## monoclinic WMo (space group #12), ε_[010] = +0.5%, uniaxial
GGA-PBEsol results
volume: 15.5 Å³/atom

## hexagonal GaBNAs (space group #187)
r2SCAN+rVV10 results
volume: 17.5 Å³/atom

## orthorhombic ZrMo₃N₄ (space group #65)
GGA-PBE results
volume: 10.6 Å³/atom

## rhombohedral Al₅PAs₄ (space group #160)
GGA-PBEsol results
volume: 22.4 Å³/atom